Computed values

HSE06 ΔSCF on r2SCAN+rVV10 geometries predicts that a surface Ga atom (bonded to 2 As, and to O of the adsorbate; 0.6 Å below the adsorbate-free surface's top heavy atom) beside adsorbed atomic O on bare GaAs(110) (coverage 0.74 per nm²) (remark: its lab check passed, but had no case like this; its calibration, in a metal, may not carry over; a bond of the surface opens) has a Ga 2p3/2 BE (vs. E_vac of the adsorbate-free surface, one-point calibration to experiment) of 1122.16 eV.

r2SCAN ΔSCF on r2SCAN+rVV10 geometries gives a Ga atom (bonded to 3 Cu of the surface) of reacted GaI3 (split into GaI (on Cu) and 2 × I (on Cu)) on pristine Cu(111) (at a coverage of 1.14/nm²) (remark: its lab check passed, but had no case like this; its calibration, in a metal, may not carry over; other products may be lower) an E_B(Ga 2p3/2) (E_F = 0, calibrated to one experimental line) of 1116.56 eV.

PBEsol ΔSCF on r2SCAN+rVV10 geometries gives a surface Ga atom (bonded to 4 O; 0.7 Å below the adsorbate-free surface's top heavy atom) beside reacted AsH3 (split into AsH2 (on Ga) and H (on O)) on bare β-Ga2O3 (010) surface (at a coverage of 0.73/nm²) (remark: its lab check passed, but had no case like this; the surface is metastable, as it has a lower form; its calibration, in a metal, may not carry over; other products may be lower) a Ga 2p3/2 BE (vs. E_vac of the adsorbate-free surface, one-point calibration to experiment) of 1123.80 eV.

HSE06 ΔSCF on r2SCAN+rVV10 geometries predicts that a surface Ga atom (bonded to 3 N, and to F of the adsorbate; 0.1 Å below the adsorbate-free surface's top heavy atom) beside intact adsorbed XeF2 on clean GaN(10-10) slab (at a coverage of 1.01/nm²) (remark: its lab check passed, but had no case like this; its calibration, in a metal, may not carry over; at best metastable, as a reacted form is lower) has a Ga 2p3/2 BE (vs. E_vac of the adsorbate-free surface, one-point calibration to experiment) of 1121.94 eV.

HSE06 ΔSCF on r2SCAN+rVV10 geometries gives a Ga atom (in ClGa; bonded to Cl, and to 2 O of the surface) of the adsorbed product of the step O-GaCl2* + H → O-GaCl* + HCl (earlier: GaCl3 monomer binds at O-H and loses Cl as HCl) on (101)-oriented α-cristobalite SiO2 with a single-silanol surface concentration of 4.9 × 10¹⁴ cm⁻² (at a coverage of 0.61/nm²) (remark: its lab check passed, but had no case like this; its calibration, in a metal, may not carry over; the product may have lower forms; about the mean of a spin-split line) a Ga 2p3/2 BE (vs. E_vac of the adsorbate-free surface, one-point calibration to experiment) of 1124.34 eV.

r2SCAN ΔSCF on r2SCAN+rVV10 geometries predicts that a surface Ga atom (bonded to 3 O, and to N of the adsorbate; 1.3 Å below the adsorbate-free surface's top heavy atom) beside the adsorbed product of the step O-Sn(NMe2)3* + H2O → O-Sn(NMe2)2(OH)* + HNMe2 (earlier: Sn(NMe2)4 binds at O-H and loses NMe2 as HNMe2) on amorphous InGaZnO4 with 6.9 OH per nm² (coverage 0.86 per nm²) (remark: its lab check passed, but had no case like this; one small patch, and a learned potential made the glass; the surface is metastable, as it has a lower form; its calibration, in a metal, may not carry over; the product may have lower forms) has a Ga 2p3/2 BE (vs. E_vac of the adsorbate-free surface, one-point calibration to experiment) of 1122.03 eV.

HSE06 ΔSCF on r2SCAN+rVV10 geometries gives a Ga atom (in C2H6Ga; bonded to 2 C, and to Br of the surface) of reacted GaMe3 (split into C2H6BrGa (with Br from the slab, with no bond to the surface) and CH3 (on Si)) on Br/Si(100)-(2×1) (1 ML, one Br per dimer atom) (at a coverage of 0.85/nm²) (remark: its lab check passed, but had no case like this; its calibration, in a metal, may not carry over; other products may be lower) a Ga 2p3/2 BE (vs. E_vac of the adsorbate-free surface, one-point calibration to experiment) of 1123.06 eV.